First-principles data

amorphous Si3N4 with 4.3 NH2 and 4.3 NH per nm², reaction N-H* + Hf(NMe2)4 → N-Hf(NMe2)3* + HNMe2 (first ligand exchange), 1.16 nm² cell; HSE06-D3(BJ)//r2SCAN+rVV10 (remark: r2SCAN+rVV10 missed its lab check on barriers; a more strongly bound state lies off this path; its edge-sharing tetrahedra may be unusually reactive; one patch of a glass that a learned potential made); energy barrier measured from the adsorbed state 0.37 eV
otherwise clean Si(001)-2×1, strained by −3.0% in its plane, reaction PH2* → PH* + H* (decomposition of an adsorbed fragment; the group's H moves to a surface Si atom that is two bonds from its site, and its P atom bonds to a surface Si atom that is two bonds from its site) at the two atoms of one dimer (Si-PH2 and Si-H), 2.22 nm² cell; RPBE//r2SCAN+rVV10 (remark: r2SCAN+rVV10 missed its lab check on barriers; a bare dimer is flat rather than buckled in some state); E_act 1.02 eV; reverse activation energy 1.08 eV
a-Si:H with 10 at.% H (H12Si108 model), reaction Si-H + H2 → Si-H + H2 of one molecule with one Si-H bond, at one 1.49 Å bond picked for a low transition state, with the attacked Si bonded to 2 H and 2 Si, and the leaving H to 1 Si; PBE0-D3(BJ) on r2SCAN+rVV10 geometries (remark: barely checked against measurements; a learned potential made the glass; other bonds change too; probably about 0.2 eV too low, to judge by coupled cluster on molecules; the highest of 2 saddles; a higher saddle may lie on the way); barrier to reaction from the molecule's energetically most favourable state beside the bond 2.03 eV
TiN (100), bare, reaction [C2H6N]* + Mo(PhEt)2 → [C2H6N]Mo(PhEt)* + PhEt (Mo(PhEt)2 = bis(ethylbenzene)molybdenum) at a full inhibitor layer of bis(dimethylamino)dimethylsilane (bound by SiMe2(NMe2)2 → SiC4H12N* + C2H6N*; 1.1 per nm²), less one molecule per cell,, 1.78 nm² cell; rev-vdW-DF2//r2SCAN+rVV10 (remark: not checked against measurements; from a constrained structure, not a true saddle; its electronic state is in doubt; the true top may be higher); reaction barrier from the adsorbed state 2.12 eV